Calculated properties

compound	case	method	remark	initial-state Bader charge of F (no core hole) [e]	Bader charge on F in the core-hole state, including the charge of the hole [e]	screening electrons gained by the adsorbate with the core hole (Bader count, which overstates charge transfer)
bare NiAl (110) substrate	F atom (bonded to Mo; F-Mo 1.85 Å) of intact adsorbed MoF6, coverage 1.08 per nm²	r2SCAN on r2SCAN+rVV10 geometries	partly dissociated, with a bond stretched by over 18%	-0.57	0.01	0.71